When a surface O atom (bonded to 3 Hf, and to O of the adsorbate; 0.7 Å below the adsorbate-free surface's top heavy atom) beside adsorbed atomic O on pristine monoclinic HfO₂(1̄11) (coverage = 0.76/nm2) is calculated with r2SCAN ΔSCF on r2SCAN+rVV10 geometries (remark: its lab check passed, but had no case like this; less sure, as electrons probably drifted into a level that the hole pulls down), the O 1s core-level binding energy (CLBE, from the surface's pre-adsorption vacuum level, aligned to one measured peak) is 537.88 eV, the O 1s binding energy shift relative to the substrate peak is 2.40 eV and the final-state (screening) contribution to the O 1s binding energy shift from the substrate line is 0.40 eV.
We ran HSE06 on r2SCAN geometries on an In atom (bonded to 6 O; 3.65 Å from the defect) at interstitial H (charge -1; as H on metal; nearest metals In at 1.8 Å, In at 1.9 Å, In at 3.0 Å, In at 3.5 Å and Zn at 3.6 Å) in amorphous In-Zn-O with In:Zn = 5:1 (remark: such values missed their lab check, which had only other elements; a learned potential made the glass; usually not the lowest form at this charge) and found that its quadrupole coupling constant C_Q of ¹¹⁵In is -227 MHz.